First-principles data

With HSE06, we obtain for tetragonal Pb4ZnS3Se2 (space group I4mm, No. 107) a calculated min. direct gap of 1.484 eV.